Calculated properties

According to r2SCAN, Sn2Ta3Ti3 [R32, #155] has a titanium electric field gradient (V_zz) of -2.40 ×10²¹ V/m², an EFG asymmetry (Ti) of 0.16, a magnitude of the Ti quadrupole coupling constant of 14.3 MHz, a highest nuclear quadrupole resonance frequency of titanium of 3.06 MHz, a tantalum electric field gradient (V_zz) of 11.2 ×10²¹ V/m² and an EFG asymmetry (Ta) of 0.30. At the r2SCAN level, YbCu2Si2 [I4/mmm] shows a copper electric field gradient (V_zz) of -0.87 ×10²¹ V/m², an EFG asymmetry (Cu) of 0.00, a magnitude of the Cu quadrupole coupling constant of 4.61 MHz, a highest nuclear quadrupole resonance frequency of copper of 2.30 MHz, a silicon electric field gradient (V_zz) of 1.00 ×10²¹ V/m² and an EFG asymmetry (Si) of 0.00. At the r2SCAN level, CoAgS2 [R3m, #160] shows a silver electric field gradient (V_zz) of -11.6 ×10²¹ V/m², an EFG asymmetry (Ag) of 0.00, a cobalt electric field gradient (V_zz) of 2.82 ×10²¹ V/m², an EFG asymmetry (Co) of 0.00, a magnitude of the Co quadrupole coupling constant of 28.6 MHz and a highest nuclear quadrupole resonance frequency of cobalt of 6.13 MHz. At the r2SCAN+rVV10 level, C8H6AgN3 [P2_1/c, #14] shows a silver electric field gradient (V_zz) of -22.1 ×10²¹ V/m² and an EFG asymmetry (Ag) of 0.96. At the r2SCAN level, IrBi6O12 [R-3, #148] shows a bismuth electric field gradient (V_zz) of -25.5 ×10²¹ V/m², an EFG asymmetry (Bi) of 0.86, a magnitude of the Bi quadrupole coupling constant of 261 MHz and a highest nuclear quadrupole resonance frequency of bismuth of 40.7 MHz. According to r2SCAN, In2ZnSr5 [Pbam, #55] has a zinc electric field gradient (V_zz) of -6.50 ×10²¹ V/m², an EFG asymmetry (Zn) of 0.57, a magnitude of the Zn quadrupole coupling constant of 19.2 MHz, a highest nuclear quadrupole resonance frequency of zinc of 5.45 MHz, an indium electric field gradient (V_zz) of -9.46 ×10²¹ V/m² and an EFG asymmetry (In) of 0.80. At the r2SCAN+rVV10 level, FrAt2 [C2/m, #12] shows a francium electric field gradient (V_zz) of 6.29 ×10²¹ V/m² and an EFG asymmetry (Fr) of 0.22. According to r2SCAN, PbAgDy [P6_3mc, #186] has a silver electric field gradient (V_zz) of 0.85 ×10²¹ V/m², an EFG asymmetry (Ag) of 0.00, a lead electric field gradient (V_zz) of 12.3 ×10²¹ V/m² and an EFG asymmetry (Pb) of 0.00. According to r2SCAN, Ir4MgLa2Sb3 [P-4m2, #115] has a lanthanum electric field gradient (V_zz) of 6.94 ×10²¹ V/m², an EFG asymmetry (La) of 0.09, a magnitude of the La quadrupole coupling constant of 34.5 MHz, a highest nuclear quadrupole resonance frequency of lanthanum of 7.40 MHz, a magnesium electric field gradient (V_zz) of -0.18 ×10²¹ V/m² and an EFG asymmetry (Mg) of 0.00. According to r2SCAN, Al2CaGe2 [P6_3/mmc, #194] has a calcium electric field gradient (V_zz) of -1.06 ×10²¹ V/m², an EFG asymmetry (Ca) of 0.00, a magnitude of the Ca quadrupole coupling constant of 1.04 MHz, a highest nuclear quadrupole resonance frequency of calcium of 0.223 MHz, an aluminum electric field gradient (V_zz) of 0.14 ×10²¹ V/m² and an EFG asymmetry (Al) of 0.00. At the r2SCAN level, VBaN3 [Cmcm, #63] shows a barium electric field gradient (V_zz) of 3.57 ×10²¹ V/m², an EFG asymmetry (Ba) of 0.52, a magnitude of the Ba quadrupole coupling constant of 20.4 MHz, a highest nuclear quadrupole resonance frequency of barium of 10.6 MHz, a vanadium electric field gradient (V_zz) of 2.68 ×10²¹ V/m² and an EFG asymmetry (V) of 0.85. According to r2SCAN, ScWB3 [Cmcm] has a scandium electric field gradient (V_zz) of 1.01 ×10²¹ V/m², an EFG asymmetry (Sc) of 0.48, a magnitude of the Sc quadrupole coupling constant of 5.37 MHz, a highest nuclear quadrupole resonance frequency of scandium of 1.12 MHz, a tungsten electric field gradient (V_zz) of 18.3 ×10²¹ V/m² and an EFG asymmetry (W) of 0.95. According to r2SCAN, Ga2AgSr [R-3m, #166] has a gallium electric field gradient (V_zz) of 0.90 ×10²¹ V/m², an EFG asymmetry (Ga) of 0.00, a magnitude of the Ga quadrupole coupling constant of 3.72 MHz and a highest nuclear quadrupole resonance frequency of gallium of 1.86 MHz. According to r2SCAN, CaIrF6·2H2O [P21/c] has a calcium electric field gradient (V_zz) of 1.14 ×10²¹ V/m², an EFG asymmetry (Ca) of 0.35, a magnitude of the Ca quadrupole coupling constant of 1.12 MHz and a highest nuclear quadrupole resonance frequency of calcium of 0.238 MHz. According to r2SCAN+rVV10, RhPbCsCl6 [P312, #149] has a rhodium electric field gradient (V_zz) of 1.14 ×10²¹ V/m², an EFG asymmetry (Rh) of 0.00, a chlorine electric field gradient (V_zz) of 17.2 ×10²¹ V/m², an EFG asymmetry (Cl) of 0.47, a magnitude of the Cl quadrupole coupling constant of 33.9 MHz and a highest nuclear quadrupole resonance frequency of chlorine of 17.6 MHz. At the r2SCAN level, ZnNi9Mo2 [P4/mmm, #123] shows a molybdenum electric field gradient (V_zz) of 2.27 ×10²¹ V/m², an EFG asymmetry (Mo) of 0.00, a magnitude of the Mo quadrupole coupling constant of 1.21 MHz, a highest nuclear quadrupole resonance frequency of molybdenum of 0.362 MHz, a zinc electric field gradient (V_zz) of 0.62 ×10²¹ V/m² and an EFG asymmetry (Zn) of 0.00. At the r2SCAN level, BiTlCs2O4 [I-4, #82] shows a thallium electric field gradient (V_zz) of 16.2 ×10²¹ V/m², an EFG asymmetry (Tl) of 0.00, a bismuth electric field gradient (V_zz) of 5.06 ×10²¹ V/m², an EFG asymmetry (Bi) of 0.00, a magnitude of the Bi quadrupole coupling constant of 51.7 MHz and a highest nuclear quadrupole resonance frequency of bismuth of 8.61 MHz. At the r2SCAN+rVV10 level, SnCs2Sb2S6 [P-3, #147] shows an antimony electric field gradient (V_zz) of -29.0 ×10²¹ V/m², an EFG asymmetry (Sb) of 0.00, a magnitude of the Sb quadrupole coupling constant of 381 MHz, a highest nuclear quadrupole resonance frequency of antimony of 114 MHz, a sulfur electric field gradient (V_zz) of -12.7 ×10²¹ V/m² and an EFG asymmetry (S) of 0.84. According to r2SCAN, Ga9Cu2Y3 [Immm, #71] has a copper electric field gradient (V_zz) of -1.10 ×10²¹ V/m², an EFG asymmetry (Cu) of 0.32, a magnitude of the Cu quadrupole coupling constant of 5.85 MHz and a highest nuclear quadrupole resonance frequency of copper of 2.98 MHz. At the r2SCAN+rVV10 level, luzonite-type In0.75Ga0.25As [P-43m, #215] shows an indium electric field gradient (V_zz) of 2.91 ×10²¹ V/m², an EFG asymmetry (In) of 0.00, a magnitude of the In quadrupole coupling constant of 54.3 MHz, a highest nuclear quadrupole resonance frequency of indium of 9.04 MHz, a gallium electric field gradient (V_zz) of 0.00 ×10²¹ V/m² and an arsenic electric field gradient (V_zz) of 2.73 ×10²¹ V/m². According to r2SCAN, Sn3SrO4 [P-62c, #190] has a strontium electric field gradient (V_zz) of -1.23 ×10²¹ V/m², an EFG asymmetry (Sr) of 0.00, a magnitude of the Sr quadrupole coupling constant of 9.05 MHz, a highest nuclear quadrupole resonance frequency of strontium of 1.51 MHz, a tin electric field gradient (V_zz) of -28.6 ×10²¹ V/m² and an EFG asymmetry (Sn) of 0.40. According to r2SCAN+rVV10, Pt5RhSe12 [C2/m] has a rhodium electric field gradient (V_zz) of 4.20 ×10²¹ V/m² and an EFG asymmetry (Rh) of 0.02. At the r2SCAN level, NbTaTi2C4 [P2/m, #10] shows a tantalum electric field gradient (V_zz) of -2.44 ×10²¹ V/m², an EFG asymmetry (Ta) of 0.14, a magnitude of the Ta quadrupole coupling constant of 187 MHz, a highest nuclear quadrupole resonance frequency of tantalum of 40.0 MHz, a niobium electric field gradient (V_zz) of -0.97 ×10²¹ V/m² and an EFG asymmetry (Nb) of 0.17. According to r2SCAN+rVV10, NaC6O2Br4 [P21/c] has a sodium electric field gradient (V_zz) of 1.61 ×10²¹ V/m², an EFG asymmetry (Na) of 0.83, a magnitude of the Na quadrupole coupling constant of 4.06 MHz, a highest nuclear quadrupole resonance frequency of sodium of 2.25 MHz, an oxygen electric field gradient (V_zz) of -15.7 ×10²¹ V/m² and an EFG asymmetry (O) of 0.34. According to r2SCAN+U, RhFeCa3O6 [R-3c, #167] has a rhodium electric field gradient (V_zz) of 2.55 ×10²¹ V/m², an EFG asymmetry (Rh) of 0.00, an oxygen electric field gradient (V_zz) of 5.79 ×10²¹ V/m², an EFG asymmetry (O) of 0.77, a magnitude of the O quadrupole coupling constant of 3.58 MHz and a highest nuclear quadrupole resonance frequency of oxygen of 0.985 MHz. According to r2SCAN+U, KLaMnWO6 [P21] has a tungsten electric field gradient (V_zz) of 3.50 ×10²¹ V/m² and an EFG asymmetry (W) of 0.34. According to r2SCAN, Ti5Sc [C2/c, #15] has a scandium electric field gradient (V_zz) of -1.89 ×10²¹ V/m², an EFG asymmetry (Sc) of 0.12, a magnitude of the Sc quadrupole coupling constant of 10.1 MHz and a highest nuclear quadrupole resonance frequency of scandium of 2.15 MHz. At the r2SCAN+U level, Sr3CrSb2O9 [P-3m1] shows a chromium electric field gradient (V_zz) of -0.70 ×10²¹ V/m², an EFG asymmetry (Cr) of 0.00, a magnitude of the Cr quadrupole coupling constant of 2.53 MHz, a highest nuclear quadrupole resonance frequency of chromium of 1.26 MHz, an antimony electric field gradient (V_zz) of -1.42 ×10²¹ V/m² and an EFG asymmetry (Sb) of 0.00. At the r2SCAN+rVV10 level, Ag3SiSe4 [Pmn21] shows a silicon electric field gradient (V_zz) of 0.32 ×10²¹ V/m² and an EFG asymmetry (Si) of 0.85. At the r2SCAN level, Zn2PO4F [C2/c, #15] shows a phosphorus electric field gradient (V_zz) of -0.59 ×10²¹ V/m², an EFG asymmetry (P) of 0.79, a fluorine electric field gradient (V_zz) of 7.32 ×10²¹ V/m² and an EFG asymmetry (F) of 0.28. At the r2SCAN+rVV10 level, C18H15Cl3PSb [P-1] shows an antimony electric field gradient (V_zz) of -16.4 ×10²¹ V/m², an EFG asymmetry (Sb) of 0.52, a magnitude of the Sb quadrupole coupling constant of 216 MHz, a highest nuclear quadrupole resonance frequency of antimony of 61.8 MHz, a phosphorus electric field gradient (V_zz) of -5.26 ×10²¹ V/m² and an EFG asymmetry (P) of 0.07. According to r2SCAN, SnAgYSe3 [Cmcm, #63] has a silver electric field gradient (V_zz) of 5.17 ×10²¹ V/m², an EFG asymmetry (Ag) of 0.77, an yttrium electric field gradient (V_zz) of 4.10 ×10²¹ V/m², an EFG asymmetry (Y) of 0.07, a tin electric field gradient (V_zz) of 6.67 ×10²¹ V/m² and an EFG asymmetry (Sn) of 0.36.